{"formula": "Cd1 Ge2 Pb1 Rh2", "sg": "Cm, monoclinic", "xc": "LDA", "remark": "doubtful: the cell and its end members may not have kept one structure", "energy relative to the composition-weighted average of Rh2CdPb3 and Rh2CdGe3 in their Fmm2 forms [meV per atom]": 44.33}